First-principles data

r2SCAN predicts that O₆PbSrTi₂ in Amm2 has a c-axis hole effective mass of 0.49 mₑ, a hole effective mass along b of 0.70 mₑ and a hole effective mass along a of 1.4 mₑ.
r2SCAN predicts that O₆RhSbSn in P4₂nm has an effective hole mass parallel to the ab plane of 5.4 mₑ.
r2SCAN gives Al2S3 in Cc a mh at 5° to the (001) plane normal of 1.3 mₑ, a hole effective mass at 5° from the a axis of 6.0 mₑ and a hole effective mass along b of 13 mₑ.
r²SCAN+rVV10 predicts that Br₄F₂IrRb₂ in I4/mmm has an effective hole mass parallel to the ab plane of 6.0 mₑ and a c-axis hole effective mass of 4.8 mₑ.
r²SCAN+rVV10 gives C₁₃H₁₂Cl₂N₂OZn in P1̄ a hole effective mass along b of 2.8 mₑ and a hole mass 3° off the c-axis of 18 mₑ.
r²SCAN+rVV10 gives K₃PaSn₂Te₆ in C2/m a hole effective mass along b of 0.57 mₑ and a hole effective mass along a of 0.57 mₑ.
r2SCAN predicts that sodium chromate(VI) in Cmcm has a hole effective mass along a of 3.1 mₑ, a hole effective mass along b of 4.0 mₑ and a c-axis hole effective mass of 5.9 mₑ.
r²SCAN+rVV10 predicts that Rb2(N3)Br in P4/mbm has an effective hole mass parallel to the ab plane of 1.7 mₑ.
r²SCAN+rVV10 gives Br₄CuLa in C2/c a hole effective mass at 3° from the a axis of 1.3 mₑ, a mh at 3° to the (001) plane normal of 2.6 mₑ and a hole effective mass along b of 3.2 mₑ.
r2SCAN gives NaO₄OsRb in I4̄ an effective hole mass parallel to the ab plane of 20 mₑ.
r²SCAN+rVV10 predicts that C₁₆H₁₂N₈Zn in C2/c has an effective mass of holes at 16° to the bc-plane normal of 7.2 mₑ, a hole mass 16° off the c-axis of 36 mₑ and a hole effective mass along b of 49 mₑ.
r2SCAN gives AgLiNp₂O₂Te₂ in P4̄m2 an effective hole mass parallel to the ab plane of 3.0 mₑ and a c-axis hole effective mass of 11 mₑ.
r²SCAN+U gives MgTi2(PO4)3 in R-3c an effective hole mass parallel to the ab plane of 9.9 mₑ and a c-axis hole effective mass of 3.5 mₑ.
r2SCAN gives barium hexafluorostannate in Cmme a hole effective mass along b of 6.0 mₑ, a c-axis hole effective mass of 8.9 mₑ and a hole effective mass along a of 36 mₑ.
r2SCAN predicts that Ca₄F₁₀Mg in I4/m has an effective hole mass parallel to the ab plane of 2.6 mₑ and a c-axis hole effective mass of 2.1 mₑ.
r²SCAN+U predicts that YCr2MoO6 in R3 has an effective hole mass parallel to the ab plane of 6.6 mₑ and a c-axis hole effective mass of 2.6 mₑ.
r²SCAN+rVV10 predicts that Cs3TcN3 in C2/m has an effective mass of holes at an angle of 4° to [101] of 0.83 mₑ, a hole effective mass along b of 3.4 mₑ and an effective mass of holes at an angle of 4° to [101̄] of 4.4 mₑ.
r²SCAN+U predicts that AgF₆FeZn in P3̄1c has an effective hole mass parallel to the ab plane of 11 mₑ and a c-axis hole effective mass of 6.6 mₑ.
r2SCAN gives Cs₃F₈MgRb₃ in R3̄m an effective hole mass parallel to the ab plane of 8.5 mₑ and a c-axis hole effective mass of 3.5 mₑ.
r²SCAN+U gives PbTiF5 in C2/c a hole effective mass along b of 5.4 mₑ and a c-axis hole effective mass of 17 mₑ.
r²SCAN+rVV10 gives Br₆ErK₂Na in P2₁/c a hole mass 11° off the c-axis of 5.5 mₑ, a hole effective mass along b of 9.7 mₑ and an effective mass of holes at 11° to the bc-plane normal of 11 mₑ.
r2SCAN gives ZrGe2O6 in C2/c a c-axis hole effective mass of 2.0 mₑ and a hole effective mass along b of 3.6 mₑ.
r²SCAN+rVV10 predicts that Cl₉K₃Mg₂Pb in P3̄m1 has an effective hole mass parallel to the ab plane of 2.5 mₑ and a c-axis hole effective mass of 20 mₑ.
r²SCAN+rVV10 gives Cl₆ErNaPb in P3̄1c an effective hole mass parallel to the ab plane of 0.82 mₑ and a c-axis hole effective mass of 0.81 mₑ.
r2SCAN predicts that ZnRhF5 in C2/c has a c-axis hole effective mass of 1.9 mₑ, a mh* normal to the bc plane of 20 mₑ and a hole effective mass along b of 23 mₑ.
r²SCAN+rVV10 gives K3NdHo2Te6 in C2/m a hole effective mass along a of 0.38 mₑ, a hole effective mass along b of 0.38 mₑ and a mh* (⊥ ab plane) of 2.2 mₑ.
r²SCAN+rVV10 predicts that Ba₃S₈Ta₂ in R3̄m has an effective hole mass parallel to the ab plane of 0.59 mₑ and a c-axis hole effective mass of 44 mₑ.
r²SCAN+rVV10 gives C₁₈H₂₀MnN₄O₈ in P1̄ a mh at 11° to the (001) plane normal of 24 mₑ.
r2SCAN predicts that Zn₃(PO₄)₂·H₂O in P2₁/c has a hole effective mass along b of 6.1 mₑ, a hole effective mass at 9° from the a axis of 24 mₑ and a mh at 9° to the (001) plane normal of 33 mₑ.
r²SCAN+U predicts that CoF₆Fr₃ in P1̄ has an effective mass of holes at an angle of 18° to [11̄1̄] of 38 mₑ.
r2SCAN predicts that Rb3CuCd2F9 in C2/m has a hole effective mass along b of 1.6 mₑ and an effective mass of holes at an angle of 19° to [101̄] of 3.9 mₑ.
r²SCAN+rVV10 predicts that BaInCl3 in P21/m has a hole effective mass along b of 3.5 mₑ, an effective mass of holes at 3° to the bc-plane normal of 4.1 mₑ and a hole mass 3° off the c-axis of 8.9 mₑ.